DFT results

crystal & space group & case & method & remark & result \\
\hline
amorphous mixed oxide of indium, gallium and zinc in the atomic proportions 1:2:1 & - & Ga atom (with a share of the trapped electrons; neighbours O at 1.85, 1.87 and 1.95 Å; nearest metal In at 2.56 Å; 1.63 Å from the defect) at an O vacancy (charge 0; the missing O was bonded to 1 In, 2 Ga and 1 Zn; nearest metals Ga at 1.6 Å, In at 1.7 Å, Ga at 2.1 Å, Zn at 2.5 Å and Zn at 3.6 Å) & r2SCAN & a learned potential made the glass & gain of s electrons in the atom's sphere (relative to the same atom without the defect) 0.09 \\
o-HfO2 & Pca2_1, No. 29 & W_Hf & r2SCAN & - & distance from the W atom to its nearest neighbour, O (charge -3) 2.04 Å; displacement of the W atom from the lattice site (charge -3) 0.73 Å; distance from the W atom to its nearest neighbour, O (charge -4) 2.02 Å; displacement of the W atom from the lattice site (charge -4) 0.74 Å \\
TiO2 in the amorphous state & - & reaction Ti-O + H2 → Ti-H + H-O of one molecule with one Ti-O bond, search over bonds of this kind, lowest result & rev-vdW-DF2 on r2SCAN+rVV10 geometries & barely checked against measurements; a learned potential made the glass; probably about 0.2 eV too low, to judge by coupled cluster on molecules; the search is unsure in glasses with a metal; reducing the cations instead may be far more favourable; the attacked bond doesn't fully break & transition-state energy (relative to the free gas and the empty glass) 1.20 eV \\
α-quartz SiO2 & P3221 & C on O's site next to interstitial F, charge +1, C1 symmetry & r2SCAN & - & bond length F-C (at the defect) 1.280 Å; net spin moment 0 μB \\
amorphous Ga-Zn oxide (Ga:Zn = 1:5) & - & Zn atom (bonded to 4 O at 1.85 to 2.03 Å), defect-free, quenched sample 1 & HSE06 on r2SCAN geometries & such values missed their lab check; a learned potential made the glass & quadrupole coupling C_Q of ⁶⁷Zn -25.0 MHz \\
low-density a-InGaZnO4 (ρ = 5.53 g/cm³) & - & O atom (bonded to 3 In and 1 Zn; 3.86 Å from the defect) at interstitial H (charge -1; as a hydroxyl; nearest metals In at 2.6 Å, Ga at 2.6 Å, Ga at 3.1 Å, In at 3.3 Å and Ga at 3.4 Å) & r2SCAN & not checked against measurements; a learned potential made the glass; metals trap two of the electrons, and in HSE06 such forms are almost never as stable as charge +1; without the cell's charged background, about 0.2 eV higher per unit of positive charge; with the core hole its sign may differ & initial-state O 1s binding-energy shift (relative to its element's mean in the defect-free film) 0.17 eV; initial-state O 1s binding-energy shift (relative to the same atom without the defect) 0.12 eV \\
formation of B(NH2)3 and BF(OH)(NH2) from HF and B(NH2)2(NHB(OH)(NH2)) in an aqueous medium & - & 1 M undissociated species in pure water, implicit solvent only & DLPNO-CCSD(T)/CBS//B3LYP-D4 plus ωB97M-V/SMD solvation & ωB97M-V favors borates' fluorination far too much, to judge by measurements; the continuum hydrates HF too weakly & Gibbs energy of reaction at 25 °C -55.7 kJ/mol \\
Ir(111) with 3.9 Br per nm² on its terrace & - & etch step *IrBr2 + *Br → IrBr3(g) (the Ir is an adatom, and takes Br from the terrace), 1.02 nm² cell & RPBE//r2SCAN+rVV10 & not checked against measurements; a higher saddle may lie on the way; its electronic state is in doubt; the open-shell product is less sure; the saddle may be that of another motion & overall barrier (largest rise from any state to a later one, desorption included) 2.65 eV \\
elementary step NH3* + Br* → NH2* + HBr* on Mo(111) & - & - & harmonic transition-state theory on rev-vdW-DF2 & this method missed its lab check on barriers & log10 of the forward rate constant in s⁻¹ (200 °C, per site at unit coverages) -7.2; log10 of the forward rate constant in s⁻¹ (300 °C, per site at unit coverages) -3.7; log10 of the forward rate constant in s⁻¹ (400 °C, per site at unit coverages) -1.3; log10 of the backward rate constant in s⁻¹ (300 °C, per site at unit coverages) 11.3 \\
I substitutional at the S site of freestanding single-layer 1T-SnS2 & - & - & rev-vdW-DF2 & a carrier spreads over the cell; such values missed their lab check & transition level above valence band (+1/0) 1.08 eV; transition level below conduction band (+1/0) 0.41 eV; transition level relative to the vacuum level (+1/0) -5.87 eV \\
Al7BN8 & Cm, No. 8 & Cl_i, chemically ordered alloy & HSE06 & the guest may have taken a host atom's site & distance from the Cl atom to its nearest neighbour, Al (charge +3) 2.20 Å; distance from the Cl atom to its nearest neighbour, Al (charge +2) 2.19 Å; distance from the Cl atom to its nearest neighbour, Al (charge +1) 2.19 Å \\
gas-phase reaction BH2N(CH3)2 → BN(CH3)2 + H2 & - & - & RPBE//PBE0-D3(BJ) & not checked against measurements & reaction enthalpy at 298 K 292.8 kJ/mol \\
tetragonal OSn & - & Fe_i, atoms exchanged with reservoirs of the pure elements & r2SCAN+rVV10 with HSE06 band edges & an unsure finite-size correction; a lower state may be missing; not checked against measurements & formation energy with Fermi level in mid gap 2.79 eV; most stable charge with Fermi level in mid gap 1 e \\
Nb & Im-3m & Mo on Nb's site & LAK + defect scattering theory & - & residual resistivity in the dilute limit 0.522 μΩ cm per at.% \\
pair of neutral Ir and Bi atoms in vacuum & - & lowest unrestricted SCF solution located & scalar-relativistic r2SCAN & - & net number of unpaired spins (1.1 Å apart) 2; net number of unpaired spins (1.2 Å apart) 2; net number of unpaired spins (1.3 Å apart) 2; net number of unpaired spins (1.4 Å apart) 2; net number of unpaired spins (1.5 Å apart) 0.00; net number of unpaired spins (1.6 Å apart) 0.00 \\
4H-CSi & - & O_C-Va_Si associate, hexagonal C site plus cubic (k) Si site, M(q = 0) = 2 μ_B, M(q = -1) = 1 μ_B & HISS + one-dimensional multiphonon theory with HSE06 coupling & from an extrapolated curve; other routes probably dominate; such values missed their lab check badly, and real capture can be far faster & direct multiphonon capture cross-section at 300 K (electron capture at charge 0) 3.7e-20 cm² \\